Computed values

We ran HSE06 on r2SCAN geometries on a Zn atom (bonded to 5 O; 2.45 Å from the defect) at interstitial H (charge +1; as a hydroxyl; nearest metals Ga at 2.3 Å, Zn at 2.5 Å, Ga at 2.5 Å, Ga at 2.5 Å and Zn at 2.8 Å) in amorphous In-Ga-Zn oxide (In:Ga:Zn = 1:4:1) (remark: such values missed their lab check; a learned potential made the glass) and found that its quadrupole coupling C_Q of ⁶⁷Zn is 9.0 MHz.

We ran transition-state theory on optB88-vdW//r2SCAN+rVV10 on tetrakis(dimethylamido)hafnium adsorbed on a full inhibitor layer of butylphosphonic acid (bound by BuPO3H2 + OH* → PC4H10O3* + H2O; 0.7 per nm²) on methylated amorphous SiO2 (a model of SiOCH), with 2.8 Si-CH3 and 1.4 OH per nm² (1.45 nm² cell, gas at 10 Pa) (remark: not checked against measurements; one patch of a glass that a learned potential made; the slab may have a lower form; with estimated vibrations) and found that its log10 of the equilibrium fractional coverage by the intact molecule, ignoring reactions (250 °C) is -5.9.

When the aqueous cleavage of the Si-N bond of Si(NH2)2F-NHSiH3 (a cluster model of silicon nitride) by H3PO4 (no further explicit waters, etchant at 1 mol/L, associative path) is calculated with ωB97M-V/C-PCM//B3LYP-D4 (remark: this method missed its lab check; probably overstates the barrier, as another protonated group would leave first; ωB97M-V's Si-N barriers are far below those from measured etch rates), the Gibbs energy barrier at 25 °C (largest rise from the reactants or any minimum reached first, even off the path) is 46.8 kJ/mol and the log10 of the Eyring rate per bond in s⁻¹ (25 °C, 1 mol/L of etchant) is 4.6.

We ran PBEsol on monoclinic (P21/c) ZrO2 with Al on 6.25% of the cation sites, Gd on 6.25% of the cation sites and compensating vacancies on 3.12% of the O sites (stress-free, one quasi-random Zr28Al2Gd2O62 cell) (remark: not checked against measurements) and found that its shortest edge of the pseudocubic cell is 5.136 Å, its middle edge of the pseudocubic cell is 5.192 Å and its longest edge of the pseudocubic cell is 5.311 Å.

We ran harmonic transition-state theory on rev-vdW-DF2 on the reaction CH3CNCH2* → CH2CNCH2* + H* on Al/Rh-terminated RhAl(110) (remark: this method missed its lab check on barriers) and found that its log10 of the forward rate constant in s⁻¹ (200 °C) is 7.6, its log10 of the forward rate constant in s⁻¹ (300 °C) is 8.5, its log10 of the forward rate constant in s⁻¹ (400 °C) is 9.1 and its log10 of the backward rate constant in s⁻¹ (300 °C, per site at unit coverages) is 6.2.

When an O atom (bonded to 1 Ga and 2 Zn; 3.32 Å from the defect) at an O vacancy (charge 0; the missing O was bonded to 2 In and 1 Ga; nearest metals Ga at 1.5 Å, In at 1.8 Å, In at 2.4 Å, Zn at 3.2 Å and Zn at 3.2 Å) in amorphous InGaZnO₄ quenched at 3 K/ps is calculated with r2SCAN (remark: not checked against measurements; a learned potential made the glass; with the core hole its sign may differ), the initial-state O 1s binding-energy shift (relative to its element's mean in the defect-free film) is -0.46 eV and the initial-state O 1s binding-energy shift (relative to the same atom without the defect) is 0.01 eV.

When F⁻-induced Ge-Ge bond breaking in Ge(GeH₃)F₂-GeH₃ (a germanium cluster model) in water (3 further explicit waters, etchant at 1 mol/L, associative path) is calculated with ωB97M-V/C-PCM//B3LYP-D4 (remark: this method missed its lab check), the Gibbs energy of the reactant complex relative to the separated reactants (25 °C) is 24.9 kJ/mol, the Gibbs energy of the first intermediate relative to the separated reactants (adduct, 25 °C) is 1.9 kJ/mol, the Gibbs energy of the second transition state relative to the separated reactants (Ge-O forms, 25 °C) is 44.2 kJ/mol, the Gibbs energy of the second intermediate relative to the separated reactants (adduct, 25 °C) is 37.8 kJ/mol, the Gibbs energy of the third transition state relative to the separated reactants (Ge-Ge breaks, 25 °C) is 110.6 kJ/mol and the Gibbs energy of the third intermediate relative to the separated reactants (with the bond broken and a new group on the center, 25 °C) is 94.8 kJ/mol.

We ran PBE0-D3(BJ) on the gas-phase reaction GeH(NMe2)3 → Ge(NMe2)3 + H and found that its Ge-H distance to the leaving ligand in the reactant is 1.536 Å, its total Wiberg-Mayer bond order to the leaving ligand is 0.87, its relaxed force constant of the bond that breaks is 258 N/m, its Bader charge on the leaving ligand in the reactant is -0.37 e and its electronic dissociation energy to unrelaxed fragments is 355 kJ/mol.

We ran r2SCAN+rVV10 on HfCl₄ precursor or reactant on an unpassivated β-Ga₂O₃(010) surface (coverage 0.73 per nm², intact) (remark: the surface is metastable, as it has a lower form; at best metastable, as a reacted form is lower in r2SCAN+rVV10; a bond of the surface opens) and found that its deformation energy of the surface is 1.84 eV, its deformation energy of the adsorbate is 2.92 eV, its interaction energy of the deformed adsorbate and surface is -8.65 eV, its nonlocal dispersion term of the adsorption energy is -0.56 eV, its zero-point energy change on adsorption is 0.04 eV and its highest harmonic wavenumber of the adsorbate is 391 cm-1.

We ran HSE06 on N on Si's site near the interface of HfO2/SiO2 on Si0.75Ge0.25(001) strained to Si (2.7 Å into the Si0.75Ge0.25 from interface 1, the upper (001) face of Si0.75Ge0.25 against SiO2) (remark: one site in one model; one charge is only metastable; this method missed its lab check) and found that its transition level above valence band of Si0.75Ge0.25 (+1/0) is -0.30 eV.

When the gas-phase dissociative ionization e⁻ + Ir(EtCp)(cod) → Ir(cod)⁺ + EtCp + 2 e⁻ (cod: 1,5-cyclooctadiene) is calculated with B2GP-PLYP-D3(BJ)//ωB97X-D3(BJ) (remark: not checked against measurements), the thermochemical threshold energy at 0 K is 11.08 eV.

When MoO2Cl2 adsorbed on a full inhibitor layer of butylphosphonic acid (bound by BuPO3H2 + OH* → PC4H10O3* + H2O; 5.4 per nm²), less one molecule per cell, on amorphous Al₂O₃ with 7.2×10¹⁴ OH/cm² (1.11 nm² cell) is calculated with HSE06-D3(BJ)//r2SCAN+rVV10 (remark: not checked against measurements; includes a rearrangement of the surface; one patch of a glass that a learned potential made; the reference layer relaxed to a lower form; the slab has a lower form), the molecular adsorption energy (negative if bound) is -1.22 eV.

We ran RPBE on diffusion of interstitial hydrogen in Ni (path: the lowest for long-range travel) (remark: this method missed its lab check) and found that its migration barrier at a hydrostatic volume change of -1.5% is 0.396 eV, its migration barrier at a hydrostatic volume change of +1.5% is 0.356 eV, its migration barrier at -2% biaxial strain in the (111) plane in the most favourable orientation is 0.387 eV, its migration barrier at +2% biaxial strain in the (111) plane in the most favourable orientation is 0.286 eV, its migration barrier at -1% strain under uniaxial stress along [100] in the most favourable orientation is 0.379 eV and its migration barrier at +1% strain under uniaxial stress along [100] in the most favourable orientation is 0.371 eV.

We ran CCSD(T)//ωB97X-D3(BJ) on GeClI₂ → GeClI + I (gas phase) (remark: not checked against measurements) and found that its bond dissociation energy at 0 K is 0.87 eV.

When a defect pair of substitutional lithium on the zinc site and the zinc vacancy (Li_{Zn}–V_{Zn}) in ZnO (in its lowest form at each charge) is calculated with HSE06 (remark: the pair may not be bound; its two charges lie on unlike sites or axes; not checked against measurements), the transition level above valence band (-2/-3) is 2.03 eV.

When an N vacancy in a stack of monoclinic HfO2(010) between TiN(001) electrodes with 3.7 more O per nm² (4.2 Å inside the electrode from interface 1, at a site bonded to 6 Ti, 9.4×10¹³ per cm²) is calculated with r2SCAN (remark: one site in one model; includes a wider rearrangement of the stack; only its sign was checked against measurements), the shift of the electron barrier (positive if the effective work function rises) is 0.10 eV.